Computed values

optB86b-vdW run on orthorhombic Ni2SrSiGe (#42) (remark: doubtful: it includes the strain energy of another functional's geometry) finished: mixing enthalpy with respect to I4/mmm SrNi2Si2 and I4/mmm SrNi2Ge2 = -0.583 meV atom⁻¹